Simulation summary

bare (110) face of tungsten, reaction HfCl4 → HfCl3* + Cl* at a full inhibitor layer of tris(dimethylamino)(methyl)silane (bound by SiMe(NMe2)3 → SiC5H15N2* + C2H6N*; 1.3 per nm²), in-plane cell area 1.48 nm² | optB88-vdW//r2SCAN+rVV10 (remark: not checked against measurements; a product has no bond to the surface, and might desorb; other bonds change too; the inhibitors move aside, over an unknown barrier) | ΔE_rxn (separated reactants → adsorbed products): -1.48 eV